Calculated properties

formula; space group; method; ΔHf [eV per atom]; measured
SrAg3Si (strontium silver silicide); P4/nmm, no. 129; DFT (PBEsol); -0.3; -
ZnBeTe2 (zinc beryllium telluride); P-4m2, no. 115; r2SCAN+rVV10; -0.5; -
double perovskite Ba2YBiO6; Fm-3m, no. 225; r2SCAN meta-GGA; -2.7; -
Rb2CeO3; Cmc21; HSE06 hybrid DFT; -2.3; -
CaRh3Sn2; P6/mmm; r2SCAN meta-GGA; -0.6; -
Na2ZrTeO6; R-3; HSE06 hybrid DFT; -2.1; -
intermetallic LaSnBi; Cmcm, no. 63; r2SCAN meta-GGA; -0.8; -
Ti5O2 (titanium oxide); C2/c, no. 15; r2SCAN meta-GGA; -1.7; -
NaYCl4; P-1; r2SCAN+rVV10; -2.5; -
Mn3N (manganese nitride); P6_322, no. 182; r2SCAN+rVV10; -0.4; Mn3N (phase not stated): formation enthalpy -31.2 kcal/mol (298 K)
antiperovskite Sr3SbN; Pm-3m; r2SCAN meta-GGA; -1.1; -
LiCaH3 (lithium calcium hydride); R-3c, no. 167; r2SCAN meta-GGA; -0.6; -